DFT results

formula & symmetry & case & theory & remark & result \\
\hline
ZrAl3-type Pd3In & #139 & (001) biaxial strain, ε_∥ = +1%, ε_⊥ = 0 & DFT (PBEsol) & doubtful: the average over energy may be far from the value at the Fermi level itself, and can even change the other way & density of states within about 0.2 eV of the Fermi level 0.503 states/eV per atom \\
intermetallic CoCuAuNi2 & #99 & -0.8% equibiaxial strain in (001) & HSE06 hybrid DFT & doubtful: the cell isn't fully relaxed & density of states within about 0.2 eV of the Fermi level 0.340 states/eV per atom; spin polarisation near the Fermi level -34.49 %; largest spin moment on one atom 2.329 μB; energy relative to the unstrained cell 2.064 meV/atom; mean in-plane stress, positive in tension -2.801 GPa \\